otherwise H-covered Si(001)-2×1, band of the twist of SiH2 bonded to C and Ge (mixed with the rock of CH3 bonded to Si; one mode per cell) at the reacting site after the step SiH3CH3(g) → SiH2CH3* + H* (at the two atoms of one dimer (bare Ge and bare Ge)), 2.4 nm² cell / r2SCAN+rVV10 (remark: the product may have lower forms) / relative weight of the specified vibration in the band 70 %
hydroxylated α-Al2O3(0001), with 15.3 bridging OH per nm², band of the bend of OH bonded to two Al and Hf (mixed with the symmetric Hf-O stretch of O bonded to two Al and Hf; the 2nd highest in wavenumber of 3 such; 2 modes per cell) at the reacting site after the step O-H* + O-HfCl3* → (O)2HfCl2* + HCl (earlier: HfCl4 binds at O-H and loses Cl as HCl), 1.4 nm² cell / r2SCAN+rVV10 (remark: the product may have lower forms) / relative weight of the specified vibration in the band 43 %
β-Si<sub>3</sub>N<sub>4</sub>(0001) with surface densities of 6.0 nm⁻² for NH<sub>2</sub> and 6.0 nm⁻² for NH, band of the rock of NH2 bonded to Si (the highest in wavenumber of 3 such; one mode per cell) at the reacting site after the step N-H* + Hf(NEtMe)4 → N-Hf(NEtMe)3* + HNEtMe, 1.5 nm² cell / r2SCAN+rVV10 (remark: the product may have lower forms) / relative weight of the specified vibration in the band 52 %
SiO<sub>2</sub>(101) (α-cristobalite, 4.9 NH<sub>2</sub>/nm²), band of the rock of CH3 bonded to Si (the 2nd highest in wavenumber of 3 such; 2 modes per cell) at the reacting site after the step N-H* + SiMe3(NMe2) → N-SiMe3* + HNMe2, 1.6 nm² cell / r2SCAN+rVV10 (remark: one of several forms of this termination; the product may have lower forms) / relative weight of the specified vibration in the band 60 %